{"compound": "GeHf5N8", "space_group": "I-4", "system": "-2.25% biaxial strain in the (001) plane, other dimensions held", "method": "DFT (PBE)", "average nearest-neighbor distance [Å]": 1.978, "shortest Hf–neighbor distance in the first coordination shell [Å]": 2.023, "longest center-to-vertex distance in the Hf coordination polyhedron [Å]": 2.121}
{"compound": "Ti2NbN3", "space_group": "Immm", "system": "ε_biax = -2% in the (100) plane", "method": "DFT (PBE)", "remark": "doubtful: the cell may not be fully relaxed", "average nearest-neighbor distance [Å]": 2.112, "shortest N–neighbor distance in the first coordination shell [Å]": 2.112, "longest center-to-vertex distance in the N coordination polyhedron [Å]": 2.194}
{"compound": "cubic perovskite SrNbO3", "system": "at the lattice parameters of BaNbO3", "method": "DFT (r2SCAN)", "average nearest-neighbor distance [Å]": 2.219, "⟨d⟩ from the Sr site to its 12 NNs [Å]": 2.899}
{"compound": "TiSnTaS6", "space_group": "P3m1", "system": "(0001)-plane biaxial strain: +2%, cell clamped out of plane", "method": "r2SCAN+D3(BJ)", "average nearest-neighbor distance [Å]": 2.499, "shortest S–neighbor distance in the first coordination shell [Å]": 2.453, "longest center-to-vertex distance in the S coordination polyhedron [Å]": 2.543}
{"compound": "CdHgMg2Se4", "space_group": "Pmm2", "system": "+4.5% shear strain between [010] and [100]", "method": "DFT (PBE)", "average nearest-neighbor distance [Å]": 2.623, "shortest Cd–neighbor distance in the first coordination shell [Å]": 2.680, "longest center-to-vertex distance in the Cd coordination polyhedron [Å]": 2.680}
{"compound": "ZrPtNi2Si4", "space_group": "Pm", "system": "+1.5% shear strain between [010] and [001]", "method": "DFT (r2SCAN)", "average nearest-neighbor distance [Å]": 2.361, "shortest Si–neighbor distance in the first coordination shell [Å]": 2.250, "longest center-to-vertex distance in the Si coordination polyhedron [Å]": 2.867}
{"compound": "CuTe (cupric telluride)", "system": "two-dimensional structure, +1% in-plane biaxial strain", "method": "DFT (PBEsol)", "average nearest-neighbor distance [Å]": 2.582, "thickness excluding van der Waals radii [Å]": 3.776, "shortest Cu–neighbor distance in the first coordination shell [Å]": 2.582, "longest center-to-vertex distance in the Cu coordination polyhedron [Å]": 2.680}
{"compound": "CoNi4Si10", "space_group": "R-3m", "system": "-3% [0001] uniaxial strain, lateral dimensions fixed", "method": "DFT (PBE)", "average nearest-neighbor distance [Å]": 2.292, "shortest Ni–neighbor distance in the first coordination shell [Å]": 2.289, "longest center-to-vertex distance in the Ni coordination polyhedron [Å]": 2.349}
{"compound": "WAs2", "space_group": "C2/m", "system": "on the lattice of NbAs2", "method": "DFT (r2SCAN)", "average nearest-neighbor distance [Å]": 2.610, "⟨d⟩ from the W site to its 11 NNs [Å]": 2.858}
{"compound": "PbV2O6 (lead(II) metavanadate)", "space_group": "Pnma", "system": "+2.4% [001]/[010] shear strain", "method": "DFT (PBEsol)", "average nearest-neighbor distance [Å]": 1.805, "shortest O–neighbor distance in the first coordination shell [Å]": 1.615, "longest center-to-vertex distance in the O coordination polyhedron [Å]": 2.043}
{"compound": "ordered GaSe0.5S0.5", "space_group": "R3m", "system": "+2.25% [1-100]/[0001] shear strain", "method": "PBE+D3(BJ)", "average nearest-neighbor distance [Å]": 2.408, "shortest S–neighbor distance in the first coordination shell [Å]": 2.370, "longest center-to-vertex distance in the S coordination polyhedron [Å]": 2.372}
{"compound": "wurtzite aluminium arsenide", "space_group": "P63mc", "system": "at the lattice parameters of GaAs", "method": "DFT (PBEsol)", "average nearest-neighbor distance [Å]": 2.460, "⟨d⟩ from the Al site to its 4 NNs [Å]": 2.463}
{"compound": "IrPtCu9Al", "space_group": "Imm2", "system": "(001)-plane biaxial strain: -4.5%, cell clamped out of plane", "method": "DFT-LDA", "average nearest-neighbor distance [Å]": 2.442, "shortest Pt–neighbor distance in the first coordination shell [Å]": 2.480, "longest center-to-vertex distance in the Pt coordination polyhedron [Å]": 2.536}
{"compound": "Ga6SbPSe4", "space_group": "C2/m", "system": "at the lattice parameters of Ga6SbPTe4", "method": "DFT (PBE)", "average nearest-neighbor distance [Å]": 2.662, "⟨d⟩ from the Se site to its 6 NNs [Å]": 2.953}
{"compound": "MoSeTe", "space_group": "P-6m2", "system": "+1.5% [11-20]/[0001] shear strain", "method": "rVV10", "average nearest-neighbor distance [Å]": 2.669, "shortest Mo–neighbor distance in the first coordination shell [Å]": 2.596, "longest center-to-vertex distance in the Mo coordination polyhedron [Å]": 2.745}
{"compound": "V3CrO8", "space_group": "Cmmm", "system": "+1.5% biaxial strain in the (001) plane, other dimensions held", "method": "DFT (PBEsol)", "average nearest-neighbor distance [Å]": 1.895, "shortest Cr–neighbor distance in the first coordination shell [Å]": 1.936, "longest center-to-vertex distance in the Cr coordination polyhedron [Å]": 1.951}
{"compound": "GeIn2Te4", "system": "two-dimensional structure, +1.5% in-plane biaxial strain", "method": "DFT (r2SCAN)", "average nearest-neighbor distance [Å]": 2.926, "thickness excluding van der Waals radii [Å]": 10.22, "shortest In–neighbor distance in the first coordination shell [Å]": 2.883, "longest center-to-vertex distance in the In coordination polyhedron [Å]": 3.208}
{"compound": "ordered Nb0.4Ta0.6", "space_group": "I4/mmm", "system": "at the lattice parameters of Nb2W3", "method": "DFT (r2SCAN)", "average nearest-neighbor distance [Å]": 2.780, "⟨d⟩ from the Ta site to its 8 NNs [Å]": 2.791}
{"compound": "Mg2Pd", "space_group": "P6222", "system": "at the lattice parameters of Mg2Ni", "method": "DFT (PBEsol)", "average nearest-neighbor distance [Å]": 2.625, "⟨d⟩ from the Pd site to its 10 NNs [Å]": 2.636}
{"compound": "AlTaO4", "space_group": "Pbcn", "system": "+2% uniaxial strain along [010], other dimensions held", "method": "DFT (PBEsol)", "average nearest-neighbor distance [Å]": 1.901, "shortest Ta–neighbor distance in the first coordination shell [Å]": 1.928, "longest center-to-vertex distance in the Ta coordination polyhedron [Å]": 2.097}
{"compound": "Al6P2NAs3", "space_group": "P31m", "system": "on the lattice of Ga6P2NAs3", "method": "DFT (PBE)", "average nearest-neighbor distance [Å]": 2.233, "Al-site bond distance averaged over the first neighbor shell [Å]": 2.275}
{"compound": "NiAs-type CrSe", "space_group": "P63/mmc", "system": "+3.6% shear strain between [1-100] and [0001]", "method": "DFT (PBE)", "remark": "not the ground state", "average nearest-neighbor distance [Å]": 2.622, "shortest Se–neighbor distance in the first coordination shell [Å]": 2.618, "longest center-to-vertex distance in the Se coordination polyhedron [Å]": 2.708}
{"compound": "SiO2 (silicon(IV) oxide)", "space_group": "C2/c", "system": "-2.25% [100] uniaxial strain, lateral dimensions fixed", "method": "DFT (r2SCAN)", "average nearest-neighbor distance [Å]": 1.606, "shortest O–neighbor distance in the first coordination shell [Å]": 1.601, "longest center-to-vertex distance in the O coordination polyhedron [Å]": 1.617}
{"compound": "Sc2O3 (scandium(III) oxide)", "space_group": "Pbcn", "system": "at the lattice parameters of Y2O3", "method": "DFT (r2SCAN)", "average nearest-neighbor distance [Å]": 2.136, "⟨d⟩ from the Sc site to its 6 NNs [Å]": 2.281}
{"compound": "ordered MnCl1.5Br1.5", "system": "two-dimensional structure", "method": "DFT (PBE)", "average nearest-neighbor distance [Å]": 2.450, "thickness excluding van der Waals radii [Å]": 2.828, "lattice parameter a [Å]": 6.404, "⟨d⟩ from the Mn site to its 6 NNs [Å]": 2.471}
{"compound": "Hf2CN", "space_group": "R-3m", "system": "at the lattice parameters of Ti2CN", "method": "DFT (PBEsol)", "average nearest-neighbor distance [Å]": 2.116, "⟨d⟩ from the Hf site to its 6 NNs [Å]": 2.126}
{"compound": "HfSSe", "system": "two-dimensional structure", "method": "DFT-LDA", "average nearest-neighbor distance [Å]": 2.543, "thickness excluding van der Waals radii [Å]": 3.187, "lattice parameter a [Å]": 3.626, "b lattice parameter [Å]": 6.259, "⟨d⟩ from the Hf site to its 6 NNs [Å]": 2.573}
{"compound": "ZnS (zinc(II) sulfide)", "space_group": "F-43m", "system": "at the lattice parameters of ZnSe", "method": "DFT (PBEsol)", "average nearest-neighbor distance [Å]": 2.441, "⟨d⟩ from the S site to its 4 NNs [Å]": 2.441}
{"compound": "FeNiB2", "space_group": "Pmn21", "system": "+4.5% [001]/[010] shear strain", "method": "DFT (PBE)", "average nearest-neighbor distance [Å]": 1.959, "shortest B–neighbor distance in the first coordination shell [Å]": 1.837, "longest center-to-vertex distance in the B coordination polyhedron [Å]": 2.215}
{"compound": "Sr3Ti2SnO9", "space_group": "P4/mmm", "system": "+2.4% [100] uniaxial strain, lateral dimensions fixed", "method": "DFT (PBE)", "average nearest-neighbor distance [Å]": 2.149, "shortest O–neighbor distance in the first coordination shell [Å]": 1.940, "longest center-to-vertex distance in the O coordination polyhedron [Å]": 2.093}
{"compound": "SrFCl", "space_group": "P4/nmm", "system": "at the lattice parameters of BaFCl", "method": "DFT (PBEsol)", "average nearest-neighbor distance [Å]": 2.802}
{"compound": "SrBrI", "system": "two-dimensional structure", "method": "DFT (PBEsol)", "average nearest-neighbor distance [Å]": 3.117, "thickness excluding van der Waals radii [Å]": 3.341, "lattice parameter a [Å]": 4.617, "⟨d⟩ from the Sr site to its 6 NNs [Å]": 3.150}